With PBEsol, we obtain for an ultrathin sheet of ordered HfTe0.5Se1.5 (P-3m1) (1 ML) a work function of 5.0 eV.